Simulation summary

| crystal | space group | method | band narrowing at E_F from r2SCAN to G0W0 [%] | occupied band width W_occ (G0W0 starting from r²SCAN) [eV] | G0W0 quasiparticle weight at the Fermi level (r2SCAN starting point) |
|---|---|---|---|---|---|
| orthorhombic K2Nb3O9Sn | Pmm2 | G0W0 from r2SCAN | 5 | 0.55 | 0.63 |
| cubic KO6Sn2Tl | Fm-3m | G0W0 from r2SCAN | 9 | 9.60 | 0.49 |
| cubic BiCsO3 | Pm-3m | G0W0 from r2SCAN | 2 | 11.75 | 0.50 |
| tetragonal BaFKNb2O5 | P4/mmm | G0W0 from r2SCAN | 7 | 0.95 | 0.61 |